When Li3SbSe4 (P-43m) is calculated with HSE06 with spin-orbit coupling, the HSE06 conduction-band-edge Rashba constant is 0.00 eV Å, the valley splitting Δ_v of the valence band edge at the HSE06 level is 0.000 meV and the HSE06+SOC band gap indirectness (E_dir − E_g) is 0.02 eV.